[SevenNet-0 (machine-learned potential)] Li₂HgPbO₄ (I4̄2m, tetragonal) (remark: doubtful: it relaxed to a cell whose proportions differ from the given one's by over 8%): elastic constant C44 = 28.74 GPa, Poisson's ratio (Hill average) = 0.341, longitudinal speed of sound in a polycrystal = 3.423 km/s, transverse speed of sound in a polycrystal = 1.680 km/s, elastic Debye temperature = 230.8 K
[vdW-DF3-opt1] Pt4Pd6LiCu (I4/mmm): volume = 14.3 Å³ per atom
[DFT (LDA)] tetradymite (Bi2Te2S) (R-3m): lowest optical phonon at the zone centre (negative if imaginary) = 42.96 cm⁻¹
[DFT-PBEsol] CaLi₂As₂ (P3̄m1, trigonal): volume = 20.4 Å³ per atom